Computed values

CsTiO6I (space group P312), -1% biaxial strain in the (0001) plane by DFT (PBEsol) → lowest optical phonon at the zone centre (negative if imaginary) 54.63 cm⁻¹, mean electronic relative permittivity 3.626, long-wavelength refractive index (mean over directions) 1.904, birefringence (extraordinary less ordinary index) -0.381
Bi4Ga4HgTe (space group R3m, No. 160) by DFT (r2SCAN) → lowest optical phonon at the zone centre (negative if imaginary) 19.32 cm⁻¹
Ga3InAs2Sb2 (space group Amm2, No. 38) by DFT (PBEsol) → lowest optical phonon at the zone centre (negative if imaginary) 39.30 cm⁻¹, mean lattice thermal conductivity at 300 K 11.75 W/(m K), mean lattice thermal conductivity at 300 K with a single isotope of each element 11.85 W/(m K)
brookite (titanium(IV) oxide), -1.6% [001] uniaxial strain by r2SCAN+D3(BJ)-ATM → lowest optical phonon at the zone centre (negative if imaginary) 123.3 cm⁻¹, mean electronic relative permittivity 6.395, long-wavelength refractive index (mean over directions) 2.529; vs observed: unstrained TiO2 (brookite, Pbca): refractive index = 2.586 (at 589 nm); unstrained TiO2 (rutile, P42/mnm): electronic permittivity = 7.37 (weighted mean over directions)